Calculated properties

CsNa2CuS2 in I4/mmm, No. 139 | r2SCAN with spin–orbit coupling | spin splitting ΔE_VB 0.00 meV | valence-band linear Rashba/Dresselhaus spin-splitting coefficient 0.00 eV Å | spin splitting of the conduction band 0.00 meV | spin-splitting coefficient α_CB 0.00 eV Å